First-principles data

| compound | system | functional | remark | result |
|---|---|---|---|---|
| amorphous InGaZnO4 | Zn atom (bonded to 4 O at 1.91 to 2.07 Å), defect-free, quenched sample 1 | HSE06 on r²SCAN geometries | such values missed their lab check; a learned potential made the glass | electric quadrupole interaction constant C_Q(⁶⁷Zn) 15.9 MHz |
| amorphous oxide of Ga and Zn in the atomic ratio 1:2 | Zn atom (bonded to 4 O; 3.08 Å from the defect) at an O vacancy (charge +2; the missing O was bonded to 1 Ga and 3 Zn; nearest metals Ga at 2.1 Å, Zn at 2.2 Å, Zn at 2.4 Å, Zn at 3.1 Å and Zn at 3.1 Å) | LAK on r²SCAN geometries | such values missed their lab check; a learned potential made the glass | electric quadrupole interaction constant C_Q(⁶⁷Zn) -24.6 MHz |
| amorphous In-Ga-Zn oxide (In:Ga:Zn = 1:3:6) | Zn atom (bonded to 4 O; 2.28 Å from the defect) at interstitial H (charge -1; as a hydroxyl; nearest metals Zn at 2.3 Å, Zn at 2.4 Å, Ga at 2.4 Å, Zn at 2.7 Å and Zn at 2.9 Å) | r²SCAN | such values missed their lab check; a learned potential made the glass; metals trap two of the electrons, and in HSE06 such forms are almost never as stable as charge +1 | electric quadrupole interaction constant C_Q(⁶⁷Zn) -21.1 MHz; asymmetry parameter of the nuclear quadrupole interaction 0.88 |
| amorphous indium gallium zinc oxide with an atomic ratio of In:Ga:Zn = 1:1:2 | Zn atom (neighbours O at 1.96, 1.98, 2.03 and 2.43 Å; H at 1.68 Å; nearest metal Ga at 2.72 Å; 1.68 Å from the defect) at interstitial H (charge -1; as H on metal; nearest metals Zn at 1.7 Å, Ga at 1.7 Å, Zn at 2.9 Å, Zn at 3.0 Å and In at 3.3 Å) | HSE06 on r²SCAN geometries | such values missed their lab check; a learned potential made the glass; usually not the lowest form at this charge; includes a lasting rearrangement of the glass | electric quadrupole interaction constant C_Q(⁶⁷Zn) 24.6 MHz; asymmetry parameter of the nuclear quadrupole interaction 0.26 |